Simulation summary

## α-Sr2VO4 [I4/mmm], (100) surface, 9.4 Å film
vdW-DF results
workfunction: 2.26 eV

## Hf4RhPd3 [Pm]
DFT (r2SCAN) results
a: 5.407 angstrom
b-axis length: 4.400 angstrom
cell length c: 6.147 angstrom

## AgSbS2 [Pnma], (100) surface, 12.3 Å film
DFT-PBEsol results
ionization energy: 5.55 eV

## CaCuBi [F-43m]
SOGGA results
remark: doubtful: it includes the strain energy of another functional's geometry
E_form: -0.46 eV/atom

## TlGeSbBr6 [P312], neutral O interstitial, 27-atom cell
r2SCANh results
theoretical widest band gap in the vicinity of the Fermi level: 2.253 eV

## Sc3Pt2In [P4/mmm], (101) surface, 12.6 Å film
r2SCAN+SOC results
average DOS within approximately ±0.2 eV of the Fermi level: 0.547 states/eV per atom

## Pt5Cu7 [P3m1], Li at the Cu position (Li(Cu)) (site 6 of 7), dopant: Li, 14.3%
r2SCAN+SOC results
average DOS within approximately ±0.4 eV of the Fermi level: 0.447 states/eV per atom

## Co4ZnGa3 [P4/mmm]
DFT (r2SCAN) results
average DOS within approximately ±0.2 eV of the Fermi level: 0.343 states/eV per atom
Voigt–Reuss–Hill shear modulus: 103.1 GPa
Young's modulus (Voigt–Reuss–Hill average): 263.4 GPa
elastic stiffness constant C11: 292.6 GPa
elastic stiffness constant C12: 152.8 GPa
elastic stiffness constant C13: 148.8 GPa

## pyrochlore gadolinium stannate, Zr at the Gd position (Zr(Gd)), substitution level 1/8
DFT (r2SCAN) results
remark: doubtful
total spin magnetic moment of the cell: 48.11 Bohr magnetons
largest atomic spin magnetic moment: 6.917 Bohr magnetons

## LiNbO3-type zinc metagermanate, Si at the Zn position (Si(Zn)), substitution level 1/8
hybrid DFT (HSE06) results
theoretical widest band gap in the vicinity of the Fermi level: 2.105 eV
theoretical highest occupied to lowest unoccupied eigenvalue gap: 2.105 eV

## InGaNAs [Pmc2_1], (110) facet, 6.6 Å slab
hybrid DFT (HSE06) results
ionization energy: 5.61 eV

## Sn3Ge7 [Imm2], neutral Sn vacancy (V(Sn)) (site 3 of 3), 30-atom host supercell, Sn-rich regime
MACE-MPA-0 (machine-learned potential) results
energy of formation: 1.52 eV

## SrZn4Ge3 [P4/mmm], neutral Zn self-interstitial (Zn(i)), 32-atom supercell, referenced to the pure elements
DFT (r2SCAN) results
energy of formation: 1.51 eV

## In6NPSb4 [Pmm2], neutral In vacancy (V(In)) (next to 2 N), 24-site supercell
DFT (r2SCAN) results
average DOS within approximately ±0.4 eV of the Fermi level: 0.277 states/eV per atom

## Mg3YZn3 [P63/m], neutral Y vacancy, 28-atom cell
DFT (r2SCAN) results
average DOS within approximately ±0.4 eV of the Fermi level: 0.426 states/eV per atom

## Pd2Te3 [R-3], (11-20) facet, 10.6 Å slab
DFT (r2SCAN) results
surface energy γ: 0.38 J m⁻²

## LaTaSi3 [P6_3/mmc], (11-20) facet, 12.4 Å slab
DFT (r2SCAN) results
surface energy γ: 1.70 J m⁻²

## Ti2Ir2NiCuGa2 [P-4m2], neutral Ir-on-Cu antisite (Ir(Cu)), 32-site supercell
r2SCAN+SOC results
average DOS within approximately ±0.4 eV of the Fermi level: 0.575 states/eV per atom

## gallium(I) chloride (GaCl) [C2/m], ultrathin sheet, 2-layer
HSE06+D3 results
theoretical E_g^dir: 1.499 eV
hole conductivity effective mass (directional harmonic mean): 0.142 m_e

## Cu10Sn3 [P63/m], Al substituting for Sn, 1 in 6
DFT (r2SCAN) results
a: 7.226 angstrom
cell length c: 7.836 angstrom
⟨d_NN⟩ (dopant site, 13-fold coordination): 2.686 angstrom
atomic volume change ΔΩ/Ω_0: -1.842 %

## B2 CaHg, (110) facet, 7.9 Å slab
DFT (r2SCAN) results
surface energy γ: 0.67 J m⁻²

## Sc8FeCu2 [C2/m], (110) facet, 8.9 Å slab
DFT (r2SCAN) results
surface energy γ: 1.52 J m⁻²

## InAl4Sb5 [I-4m2], (100) facet, 6.6 Å slab
HISS+SOC results
ionization energy: 5.31 eV

## SnHgS2 [P-3m1], (11-20) facet, 5.4 Å slab
TM results
remark: doubtful: it includes the strain energy of another functional's geometry
surface energy γ: 0.51 J m⁻²